With r2SCAN, we obtain for orthorhombic Ir₂RhLaB₂ (Cmmm) a density of states at the Fermi level with spin-orbit coupling of 0.37 per eV per atom and a cohesion energy calculated with SO coupling of 6.42 eV per atom.